Simulation summary

PBE+D3(BJ) predicts that an atomically thin sheet of trigonal ordered InSe<sub>0.5</sub>S<sub>0.5</sub> (space group P-3m1) (layer count 1) (remark: doubtful) has an E<sub>vac</sub> − E<sub>VBM</sub> of 6.09 eV. HSE06@PBE predicts that a (100)-oriented monoclinic In<sub>3</sub>Ga<sub>2</sub>AlP<sub>6</sub> surface (space group C2) (12.0 Å thin film) has an E<sub>vac</sub> − E<sub>VBM</sub> of 5.79 eV. DFT-r2SCAN gives the (111) surface of cubic calcium chloride (CaCl<sub>2</sub>) (space group Fm-3m) (15.3 Å thin film) an E<sub>vac</sub> − E<sub>VBM</sub> of 7.68 eV. DFT-PBEsol predicts that the (010) surface of Ge3STe2 (space group Cm) (8.1 Å film) has an E<sub>vac</sub> − E<sub>VBM</sub> of 4.81 eV. HSE06@PBE gives a (111)-oriented vacancy-ordered double perovskite cesium hexabromostannate surface (18.7 Å thin film) an E<sub>vac</sub> − E<sub>VBM</sub> of 7.07 eV. RPBE predicts that the (110) surface of tetragonal zirconium silicate (ZrSiO<sub>4</sub>) (space group I4<sub>1</sub>/amd) (7.1 Å thin film) has an E<sub>vac</sub> − E<sub>VBM</sub> of 7.54 eV. r2SCAN+rVV10 predicts that the (110) surface of SnGe (space group F-43m) (11.0 Å film, hydrogen-capped) has an E<sub>vac</sub> − E<sub>VBM</sub> of 4.62 eV. HSE06@PBE predicts that a (11-20)-oriented rhombohedral ordered In<sub>0.5</sub>Ga<sub>0.5</sub>N surface (space group R3m) (10.2 Å thin film) has an E<sub>vac</sub> − E<sub>VBM</sub> of 6.06 eV. DFT-r2SCAN gives a (100)-oriented slab of KMgBi (film thickness ~7 Å, plane indexed on the ordered lattice, Tl replacing the outermost K atoms) an E<sub>vac</sub> − E<sub>VBM</sub> of 4.56 eV. DFT-PBE predicts that the (10-10) surface of hexagonal barium chloride (BaCl<sub>2</sub>) (space group P-62m) (6.9 Å thin film) has an E<sub>vac</sub> − E<sub>VBM</sub> of 7.52 eV. MS2 predicts that a sheet of InS has an E<sub>vac</sub> − E<sub>VBM</sub> of 6.60 eV. DFT (LDA) gives a (010)-oriented orthorhombic K<sub>2</sub>PtS<sub>2</sub> surface (space group Immm) (10.3 Å thin film) an E<sub>vac</sub> − E<sub>VBM</sub> of 4.26 eV. SCAN gives an atomically thin sheet of trigonal GeSSe (space group P3m1) (layer count 1) (remark: doubtful) an E<sub>vac</sub> − E<sub>VBM</sub> of 5.83 eV. LAK predicts that a (100)-oriented orthorhombic Ga<sub>2</sub>AlAsSb<sub>2</sub> surface (space group Imm2) (8.5 Å thin film) has an E<sub>vac</sub> − E<sub>VBM</sub> of 4.85 eV. rVV10 gives a (11-20)-oriented rhombohedral B<sub>2</sub>NP surface (space group R3m) (8.7 Å thin film) an E<sub>vac</sub> − E<sub>VBM</sub> of 4.96 eV. revPBE gives a (001)-oriented slab of Sc<sub>2</sub>InN<sub>3</sub> (roughly 10 Å in thickness, a {110} face of the cubic parent, outermost scandium substituted with aluminum) an E<sub>vac</sub> − E<sub>VBM</sub> of 4.62 eV. PW91 gives the (100) surface of monoclinic indium oxide (In<sub>2</sub>O<sub>3</sub>) (space group C2/m) (5.8 Å thin film) an E<sub>vac</sub> − E<sub>VBM</sub> of 6.36 eV. In experiments on In2O3 (Ia-3), the ionisation energy is 8.15 eV. DFT-PBEsol predicts that the (010) surface of Na3AlGeSe (space group Ima2) (6.9 Å film) has an E<sub>vac</sub> − E<sub>VBM</sub> of 2.71 eV. DFT (LDA) predicts that a (11-20)-oriented rhombohedral ordered In<sub>0.4</sub>Ga<sub>0.6</sub>P surface (space group R3m) (7.9 Å thin film) has an E<sub>vac</sub> − E<sub>VBM</sub> of 5.42 eV. DFT-r2SCAN predicts that a (11-20)-oriented trigonal Mg<sub>3</sub>STe<sub>2</sub> surface (space group P3m1) (10.9 Å thin film) has an E<sub>vac</sub> − E<sub>VBM</sub> of 5.95 eV. PBE+D3(BJ) gives a sheet of ScNbP2Br2 (space group Pm) (3 layers) (remark: doubtful) an E<sub>vac</sub> − E<sub>VBM</sub> of 5.63 eV. DFT-PBEsol predicts that the (10-10) surface of NaBaP (space group P-62m) (13.6 Å film) has an E<sub>vac</sub> − E<sub>VBM</sub> of 2.42 eV. RPBE predicts that the (010) surface of SnSi3 (space group Fmm2) (14.4 Å film, hydrogen-capped) has an E<sub>vac</sub> − E<sub>VBM</sub> of 4.25 eV. WC gives the (11-20) surface of SrZrO2 (space group R3m) (7.3 Å film) an E<sub>vac</sub> − E<sub>VBM</sub> of 2.57 eV. DFT (LDA) predicts that a sheet of BiSbSeTe2 (space group R3m) (3 layers) (remark: doubtful) has an E<sub>vac</sub> − E<sub>VBM</sub> of 4.87 eV. DFT-PBE predicts that a (110)-oriented monoclinic Na<sub>2</sub>PS<sub>3</sub> surface (space group C2/m) (5.6 Å thin film) has an E<sub>vac</sub> − E<sub>VBM</sub> of 4.99 eV. DFT-PBE predicts that a (010)-oriented monoclinic SnPb<sub>2</sub>Mg<sub>3</sub>Se<sub>6</sub> surface (space group C2/m) (12.4 Å thin film) has an E<sub>vac</sub> − E<sub>VBM</sub> of 4.37 eV. optB88-vdW gives an atomically thin sheet of rhombohedral antimony telluride (Sb<sub>2</sub>Te<sub>3</sub>) (space group R-3m) (layer count 1) an E<sub>vac</sub> − E<sub>VBM</sub> of 5.22 eV. DFT-HSE06 predicts that a sheet of Sc2SeTeS (remark: doubtful) has an E<sub>vac</sub> − E<sub>VBM</sub> of 6.07 eV. PW91 predicts that a (010)-oriented monoclinic SnGe<sub>2</sub>Te<sub>3</sub> surface (space group Cm) (8.6 Å thin film) has an E<sub>vac</sub> − E<sub>VBM</sub> of 4.47 eV. DFT-PBEsol predicts that a (010)-oriented orthorhombic Y<sub>2</sub>Sc<sub>3</sub>N<sub>5</sub> surface (space group Immm) (9.3 Å thin film) has an E<sub>vac</sub> − E<sub>VBM</sub> of 3.34 eV. DFT-r2SCAN gives a (11-20)-oriented wurtzite indium arsenide surface (space group P6<sub>3</sub>mc) (4.3 Å thin film) an E<sub>vac</sub> − E<sub>VBM</sub> of 5.54 eV. As measured, InAs (F-43m) has an ionisation energy of 5.42 eV.